## GaN, As-As pair (AsN–AsN), q = +1, S = 1/2, approximate Cs symmetry
PBEsol on HSE06 geometries results
integrated spin density summed over all As sites: 0.48 electrons
integrated spin density summed over all Ga sites: 0.22 electrons
integrated spin density summed over all N sites: 0.30 electrons

## GaAs, O-Sn pair (OAs–SnGa), spin-1/2 defect with charge +1 in a roughly C_3v configuration
HSE06 results
remark: this charge is never the stable one
integrated spin density summed over all As sites: 0.38 electrons
integrated spin density summed over all Ga sites: 0.12 electrons
integrated spin density summed over all O sites: 0.10 electrons
integrated spin density summed over all Sn sites: 0.39 electrons